{"formula": "AlAuSe2", "sg": "I-42d", "xc": "PBEsol", "energy of formation [eV/atom]": -0.44}
{"formula": "caesium tellurate", "sg": "I4/mmm", "xc": "r²SCAN+D3(BJ)", "static permittivity": 18.3}
{"formula": "Ag2In2SbSn", "sg": "P-4m2", "xc": "PBEsol", "resistivity times mean free path, ρλ (in the basal plane) [10⁻¹⁶ Ω m²]": 12.44, "resistivity times mean free path, ρλ (along c) [10⁻¹⁶ Ω m²]": 12.45, "Poisson's ratio (Hill average)": 0.460}
{"formula": "TiAu2", "sg": "P4/nmm", "xc": "PBEsol", "phonon-limited resistivity at 300 K [μΩ cm]": 14.7}